DFT results

Q: What does r2SCAN give for a primary B recoil in boron nitride (BN) [No. 216] (primary knock-on atom with 4 bonds to N, given 27.1 eV of kinetic energy roughly 3° from [110], 38° from head-on with a bonded neighbor, aimed 0.1 Å wide of the B atom 2.5 Å ahead, one 184-atom simulation at 0 K) (remark: not checked against measurements)?
A: The stored energy E_stored of the displacement damage after structural relaxation is 14.17 eV.

Q: What does PBEsol on r2SCAN geometries give for a primary Mo recoil in molybdenum(IV) sulfide (MoS2) (2H, PKA with 6 S neighbours, 150 atoms, T = 0 K, r2SCAN+rVV10 lattice, direction [0.69 0.31 -1 -0.51], 31° from the closest bond vector, passing 1.2 Å from the S atom 2.1 Å ahead, one run with E_PKA = 22.6 eV) (remark: not checked against measurements)?
A: The stored energy E_stored of the displacement damage after structural relaxation is 8.41 eV.

Q: What does PBEsol on r2SCAN geometries give for a primary N recoil in gallium(III) nitride (GaN) [No. 186] (wurtzite lattice, 4 Ga nearest neighbours, simulation cell of 192 atoms at 0 K, initial velocity at roughly 3° to [10-10] and 59° to the direction towards a bonded neighbour, along a line passing 0.5 Å from the Ga atom 3.7 Å in front, a single 20.6 eV recoil event) (remark: not checked against measurements)?
A: The stored energy E_stored of the displacement damage after structural relaxation is 7.40 eV.